DFT results

r²SCAN gives Ca2InAlO5 [Cmc2_1] a hole mass parallel to the c-axis of 1.9 mₑ, a hole eff. mass (a direction) of 4.4 mₑ and a hole mass along the b-axis of 11 mₑ.